DFT results

r2SCAN+rVV10 gives atomic H adsorbed on Cu(100), with half a layer of Cl in fourfold hollows (c(2×2)) (θ = 0.99 nm⁻²) a Bader net charge on the adsorbed molecule or its fragments of -0.31 e, a ΔΦ of 0.03 eV and a modulus of the adsorbate's Hirshfeld-projected spin magnetic moment of 0.00 μ_B.
rev-vdW-DF2 gives the phosphorus adatom on γ-phase TiAl(110) with Al as the outermost layer a net adsorbate charge (Bader partitioning of the electron density) of -1.71 e, an adsorption-induced work function change at a coverage of one adsorbate per 1.37 nm² of 0.08 eV and a harmonic ν_max of the adsorbate of 315 1/cm.